First-principles data

the reaction Ti(NH3)Cp2* → TiCp2* + NH3* on N/Ti-terminated TiN(100) / rev-vdW-DF2 (remark: the barrier may be far too high, as the path may not begin at the reactant's lowest pose) / Ti-N distance in the transition state (breaking bond): 2.99 Å / magnitude of the transition state's imaginary frequency (rigid slab): 89 cm-1 / net Bader charge on the adsorbate in the transition state: -0.06 e / zero-point correction to the forward barrier: -0.01 eV